{"compound": "TiSiC2", "space_group": "R3m", "system": "silicon-site indium, 1 in 7", "method": "r2SCAN meta-GGA", "largest local spin magnetic moment μ_spin [Bohr magnetons]": 0.091}
{"compound": "ordered ZnTe0.25Se0.75", "space_group": "P-43m", "system": "zinc-site indium, 1 in 16", "method": "r2SCAN meta-GGA", "largest local spin magnetic moment μ_spin [Bohr magnetons]": 0.206}
{"compound": "Ni2GeO4", "space_group": "I41/amd", "method": "r2SCAN meta-GGA", "largest local spin magnetic moment μ_spin [Bohr magnetons]": 1.658, "lab value": "Ni2GeO4 (spinel, Fd-3m): ordered moment 2.2 μB (for Ni, neutron diffraction)"}
{"compound": "NbS2Cl2", "space_group": "C2/m", "system": "neutral vacant niobium site, 30-atom cell", "method": "PBE+D3(BJ)", "largest local spin magnetic moment μ_spin [Bohr magnetons]": 0.166}